crystal; case; method; mean Sr-N bond length [Å]; mean Sr-C bond length [Å]; shortest intermolecular H-H contact [Å]; shortest intermolecular C-H contact [Å]; shortest intermolecular C-C contact [Å]
solid Sr(C13H25N2)2 (C13H25N2 has SMILES CC(=CC(C)=NC(C)(C)C)[N-]C(C)(C)C); molecular crystal, space group P21/c, 4 formula units per primitive cell; rev-vdW-DF2; 2.497; 2.993; 2.01; 2.81; 3.74